Calculations on the recoil ejection of AlF from the surface of initially clean Al(100) surface with F at a coverage of 3.1 × 10¹⁴ cm⁻² (kick along the outward normal to the group AlF as a whole with ligands that it shared with its neighbours, which has 7 Al-Al and 1 F-Al bonds to the surface and whose Al lies 3.82 Å below the highest atom, 1.27 nm² cell at 0 K) with r2SCAN meta-GGA yield a mean length of its Al-Al bonds to the surface (before the kick) of 2.85 Å, a length of its F-Al bond to the surface (before the kick) of 1.71 Å, a Al-F bond length within the group (before the kick) of 2.01 Å, a total Bader charge of the group (before the kick) of -0.55 e, a Bader charge of the kicked Al (before the kick) of 0.39 e and a mean Bader charge of the Al bonded to it (before the kick) of 0.32 e.